An ordered monolayer of the sulfonic acid C8H18O3S (R-SO3H → RSO3* + H*, R = octyl, H* on a surface anion) on bare tetragonal SrTiO3(001), TiO2-ended (packing density 2.2 molecules/nm², 2 per supercell) was studied in BEEF-vdW on rev-vdW-DF2 geometries (remark: this kind of calculation missed its lab check; such changes were mostly too negative), where its ΔWF upon coating (vacuum-level offset, band bending not included) equals -0.01 eV.
Within rev-vdW-DF2, an ordered monolayer of the carboxylic acid C12H22O2 (R-COOH → RCOO* + ½ H2, R = undec-10-enyl) on bare Ir(111) (4.49 molecules per nm², 2 per cell) (remark: this kind of calculation missed its lab check; such changes were mostly too negative) is found to have a change in work function after coating (Δφ) of -1.84 eV.
A Ga atom (bonded to 5 O at 1.83 to 2.19 Å) in non-crystalline Ga-Zn oxide of metal composition Ga:Zn = 5:1 (melt-quench model no. 4, without defects) was studied in DFT-r2SCAN (remark: such values missed their lab check; a learned potential made the glass), where its nuclear quadrupole coupling constant C_Q of ⁷¹Ga equals 19.8 MHz and its asymmetry parameter of the nuclear quadrupole interaction equals 0.55.
Within r2SCAN molecular dynamics, the recoil ejection of Hf from the surface of bare (001)-oriented monoclinic HfO₂, reconstructed (kick along the outward normal to the Hf atom, which has 5 Hf-O bonds to the surface and lies 0.92 Å below the highest atom, 1.06 nm² cell at 0 K, one trajectory after a recoil of 15.09 eV, the departing fragment being the kicked atoms with any ligands that hung on them, less any that have broken away) (remark: may be off, as the trajectory didn't conserve energy well) is found to have a rise of the leaving fragment at t = 136.87 fs of 3.54 Å, a rise of the leaving fragment at t = 174.1 fs of 4.03 Å and a rise of the leaving fragment at t = 217.67 fs of 4.53 Å.
Rh on Ga's site in zinc-blende GaAs (F-43m) (in its lowest form at each charge) was studied in DFT-HSE06 (remark: the spin is unsure), where its acceptor ionization energy (0/-) equals 0.64 eV, its dε(0/-1)/dP, referenced to the VBM equals 14 meV/GPa and its d(EC − ET)/dp, 0/-1 level equals 103 meV/GPa.
Within DFT (LDA), Bi/Na-substituted CaTiO₃ in the perovskite structure (1 Ca-site Bi and 1 Ca-site Na per 8 f.u.) (lowest-energy configuration found, zero stress, space group Pm, pseudocubic axes with a ≤ b ≤ c) (remark: the same calculation in r2SCAN+rVV10 missed its lab check; the perovskite cell's tilts and polarity may come from its cation order; the cell is polar, so this may be a frozen ferroelectric's response) is found to have a soft TO mode frequency for E ∥ a of 96 cm^-1, a soft-mode wavenumber along b of 102 cm^-1, a wavenumber of the soft transverse optical phonon polarised along c of 133 cm^-1, a Δε_soft/ε_ion along a of 0.16, a soft-mode share of the b-axis lattice permittivity of 0.37 and a soft-mode share of the c-axis lattice permittivity of 0.32.
A pair made of an O vacancy defect and a S dopant on an O site in β-Ga₂O₃ (3-fold Ga-coordinated O site (mean distance 1.91 Å) and 4-fold Ga-coordinated O site (mean distance 2.01 Å), total magnetic moment 1 μB for q = +3 and 0 μB for q = +2) was studied in DFT-HSE06 (remark: one charge is never the lowest (negative U); the same atoms are lower as another defect; the pair isn't bound at some charges; such values missed their lab check), where its relaxation energy in charge state +3, from the equilibrium geometry of charge state +2 equals 0.99 eV, its Huang-Rhys parameter for charge state +3, from the relaxed geometry of charge state +2 equals 26, its effective vibrational energy ħΩ of the charge +3 state along the +3/+2 configuration coordinate equals 31 meV, its relaxation energy in charge state +2, from the equilibrium geometry of charge state +3 equals 1.42 eV, its Huang-Rhys parameter for charge state +2, from the relaxed geometry of charge state +3 equals 34 and its effective vibrational energy ħΩ of the charge +2 state along the +3/+2 configuration coordinate equals 38 meV.
Within r2SCAN with half a core hole, an O atom (neighbours Ga at 1.86 Å (which has 4 O), Zn at 1.93 Å (4 O), Zn at 1.95 Å (4 O)) in non-crystalline Ga-Zn oxide of metal composition Ga:Zn = 1:2 (undefected host, quenched structure no. 4, broadening width 1 eV, energies corrected to reproduce the experimental peak in ZnO) (remark: such values missed their lab check; a learned potential made the glass) is found to have an E_onset (O K-edge, σ = 0.25 Mb) of 532.21 eV, a centroid energy of the O K-edge absorption spectrum between 528 and 548 eV of 538.84 eV, a 1st peak energy in O K-XANES (of 3 peaks) of 535.1 eV, an energy of the 2nd of 3 maxima in the oxygen K-edge X-ray absorption spectrum of 537.8 eV and an O K-edge absorption peak energy (3rd of 3 peaks) of 542.8 eV.
the aqueous cleavage of the Si-O bond of Si(OH)3-OH by H3PO4 (no further explicit waters, etchant at 1 mol/L, associative path) was studied in ωB97M-V/SMD//B3LYP-D4 (remark: this method missed its lab check), where its ΔE‡_elec(gas) contribution to ΔG‡ (25 °C) equals -24.6 kJ mol⁻¹, its implicit solvation contribution to the free energy barrier at 25 °C equals 34.3 kJ mol⁻¹, its zero-point energy contribution to the Gibbs free energy of activation at 25 °C equals 1.0 kJ mol⁻¹, its thermal enthalpy correction to ΔG‡ (excluding ZPE) at 25 °C equals -1.3 kJ mol⁻¹ and its entropy term (-TΔS) of the free energy barrier at 25 °C equals 50.7 kJ mol⁻¹.
A pair made of a F interstitial and a Zn dopant on a Ga site in wurtzite GaN (charge -1, spin 1/2, about Cs symmetry, nucleus: N with 4 Ga at 1.94 to 1.96 Å, 2.76 Å from the atom with the most spin) was studied in r2SCAN on HSE06 geometries (remark: in a test radical the isotropic part was over 25% off the all-electron value), where its ¹⁴N isotropic hyperfine coupling constant equals 15.0 MHz and its ¹⁴N anisotropic hyperfine constant b (A∥ = a + 2b) equals 4.33 MHz.
An Al atom (bonded to 4 O at 1.76 to 1.86 Å and 1 F at 1.91 Å; bonded to the added F; 0.2 Å into the amorphous InGaZnO4 from the interface) at an O vacancy with added F (charge +1; 0.7 Å into the amorphous Al2O3 from the interface) in a stack of a-Al₂O₃/a-InGaZnO₄ stack was studied in PBEsol ΔSCF on HSE06 geometries (remark: atoms' shifts narrowly missed their lab check; one small model of the interface; includes a wider rearrangement of the stack; the frozen core made Al's shifts 12% off in test molecules), where its Al 2p core-level shift relative to the same atom in the defect-free structure equals 0.54 eV, its Al 2p binding-energy shift excluding final-state screening, vs. the same atom with no defect equals 0.48 eV and its contribution of final-state screening to the aluminum 2p XPS shift compared with the same atom without the defect equals 0.06 eV.
A H interstitial in zinc-blende CdTe (F-43m, #216) (charge +1, atom: Cd with 3 Te at 2.77 Å, 2.4 Å from the defect) was studied in PBEsol ΔSCF on r2SCAN geometries (remark: such values missed their lab check, which had only other elements), where its Cd 3d BE shift vs. pristine crystal equals 0.67 eV.